HSE06 hybrid DFT gives the B_Si-Cl_C complex in 4H-SiC in P63mc (remark: shallow levels aren't counted) a max. stable charge state of 2 e and a lowest charge at which the defect is stable of -1 e. HSE06 hybrid DFT gives the Ca_Hf-F_O complex in monoclinic HfO2 in P21/c (remark: the host may rearrange around Ca_Hf–F_O(+1); shallow levels aren't counted) a max. stable charge state of 1 e. HSE06 hybrid DFT predicts that the Al_Si-F_O complex in low quartz (SiO2) (remark: shallow levels aren't counted) has a max. stable charge state of 1 e and a lowest charge at which the defect is stable of -2 e.